{"compound": "initially clean α-MoO3(010) surface after adsorption of 10.8 HBr molecules per nm²", "system": "cell area 1.29 nm²", "method": "r²SCAN+rVV10", "remark": "a rebuilt layer, which a real surface needn't reach; the slab may be too thin", "mean Bader charge before the modification (surface O bonded to 1 H of the added atoms) [e]": -0.99, "mean Bader charge after the modification (surface O bonded to 1 H of the added atoms) [e]": -1.17, "mean length of the intact back bonds to Mo before the modification (surface O bonded to 1 H of the added atoms) [Å]": 1.938, "mean length of the intact back bonds to Mo after the modification (surface O bonded to 1 H of the added atoms) [Å]": 1.961}
{"compound": "hydroxyl-terminated monoclinic ZrO2(001) with 7.5 bridging OH/nm², loaded with 7.5 HCl/nm²", "system": "cell area 1.07 nm²", "method": "r²SCAN+rVV10", "remark": "a rebuilt layer, which a real surface needn't reach", "mean Bader charge before the modification (surface Zr bonded to 1 Cl of the added atoms) [e]": 2.66, "mean Bader charge after the modification (surface Zr bonded to 1 Cl of the added atoms) [e]": 2.68, "mean length of the intact back bonds to O before the modification (surface Zr bonded to 1 Cl of the added atoms) [Å]": 2.140, "mean length of the intact back bonds to O after the modification (surface Zr bonded to 1 Cl of the added atoms) [Å]": 2.136}
{"compound": "initially bare W(110), after adsorbing 14.2 S per nm²", "system": "0.85 nm² cell", "method": "r²SCAN+rVV10", "remark": "a rebuilt layer, which a real surface needn't reach", "mean Bader charge before the modification (lifted surface W bonded to 4 S of the added atoms) [e]": -0.07, "mean Bader charge after the modification (lifted surface W bonded to 4 S of the added atoms) [e]": 1.77}
{"compound": "initially bare Rh(111), after adsorbing 12.1 I per nm²", "system": "0.75 nm² cell", "method": "r²SCAN+rVV10", "remark": "a rebuilt layer, which a real surface needn't reach; r2SCAN+rVV10's magnetism here may be an artefact", "mean Bader charge before the modification (lifted surface Rh bonded to 6 I of the added atoms) [e]": -0.05, "mean Bader charge after the modification (lifted surface Rh bonded to 6 I of the added atoms) [e]": 0.25}
{"compound": "initially bare rutile TiO2(110), after replacing 5.2 O per nm² by 2 Br each", "system": "1.15 nm² cell", "method": "r²SCAN+rVV10", "remark": "a rebuilt layer, which a real surface needn't reach; sensitive to the slab's thickness", "mean Bader charge before the modification (lifted surface Ti bonded to 4 Br of the added atoms) [e]": 2.34, "mean Bader charge after the modification (lifted surface Ti bonded to 4 Br of the added atoms) [e]": 2.06, "mean length of the intact back bonds to O before the modification (lifted surface Ti bonded to 4 Br of the added atoms) [Å]": 1.920, "mean length of the intact back bonds to O after the modification (lifted surface Ti bonded to 4 Br of the added atoms) [Å]": 1.953}
{"compound": "RuAl (110) surface, bare before adsorption, with 12.0 × 10¹⁴ Cl atoms/cm² adsorbed", "system": "cell area 1.00 nm²", "method": "r²SCAN+rVV10", "remark": "a rebuilt layer, which a real surface needn't reach; r2SCAN+rVV10's magnetism here may be an artefact", "mean Bader charge before the modification (lifted surface Al bonded to 3 Cl of the added atoms) [e]": 1.72, "mean Bader charge after the modification (lifted surface Al bonded to 3 Cl of the added atoms) [e]": 2.23, "mean length of the intact back bonds to Ru before the modification (lifted surface Al bonded to 3 Cl of the added atoms) [Å]": 2.578, "mean length of the intact back bonds to Ru after the modification (lifted surface Al bonded to 3 Cl of the added atoms) [Å]": 2.671}
{"compound": "Br-substituted α-Al2O3(1-102) (initially bare, 0.8 O replaced per nm², 2 Br per replaced O)", "system": "cell area 1.22 nm²", "method": "r²SCAN+rVV10", "mean Bader charge before the modification (surface Al bonded to 1 Br of the added atoms) [e]": 2.58, "mean Bader charge after the modification (surface Al bonded to 1 Br of the added atoms) [e]": 2.56, "mean length of the intact back bonds to O before the modification (surface Al bonded to 1 Br of the added atoms) [Å]": 1.880, "mean length of the intact back bonds to O after the modification (surface Al bonded to 1 Br of the added atoms) [Å]": 1.911}
{"compound": "rearranged form of bare C54-TiSi2(001), after adsorbing 30.6 F per nm²", "system": "cell area 1.57 nm²", "method": "r²SCAN+rVV10", "remark": "a rebuilt layer, which a real surface needn't reach", "mean Bader charge before the modification (surface Ti bonded to 1 F of the added atoms) [e]": 1.25, "mean Bader charge after the modification (surface Ti bonded to 1 F of the added atoms) [e]": 1.35, "mean length of the intact back bonds to Si, Ti before the modification (surface Ti bonded to 1 F of the added atoms) [Å]": 2.701, "mean length of the intact back bonds to Si, Ti after the modification (surface Ti bonded to 1 F of the added atoms) [Å]": 2.746}